Calculated properties

Calculations on the (110) chalcopyrite silver indium telluride surface (4.5 Å film) with HSE06@PBE yield a theoretical band gap E<sub>g</sub> of 2.37 eV. In experiments on bulk AgInTe2 (I-42d), the band gap is 1.0 eV.